(10-11)-oriented trigonal PdCu<sub>2</sub>Be<sub>3</sub> surface (#164) by r²SCAN -> WF 4.65 eV
(112)-oriented tetragonal LaCo<sub>3</sub>Ga<sub>4</sub> surface (#123) by r²SCAN -> WF 4.02 eV